Within HSE06-D3//r²SCAN+rVV10, SF4/a-SiO2 with 4.1 surface OH groups per nm² (coverage 0.69 per nm², intact) (remark: the same calculation in r2SCAN+rVV10 missed its lab check; one small patch, and a learned potential made the glass; the surface is metastable, as it has a lower form) is found to have an adsorption energy, defined as E(adsorbate/surface) − E(surface) − E(free adsorbate) of -0.58 eV.
Within ωB97M-V//r²SCAN+rVV10, SF4 adsorbed on bare Si(100), with buckled dimers (p(2×2)) (coverage 0.85 per nm², intact) (remark: the same calculation in r2SCAN+rVV10 missed its lab check; at best metastable, as a reacted form is lower in r2SCAN+rVV10) is found to have an adsorption energy, defined as E(adsorbate/surface) − E(surface) − E(free adsorbate) of -0.44 eV.